Computed values

1. diamond cubic Si, (Se_{Si}–Pt_{Si}) defect complex, charge state 0, S = 1, approximately C_3v symmetry: DD-PBE0 on HSE06 geometries (remark: the ground state is unsure; sensitive to the k-mesh) net spin on all the Pt atoms 0.45 electrons, net spin on all the Se atoms 0.04 electrons, net spin on all the Si atoms 1.52 electrons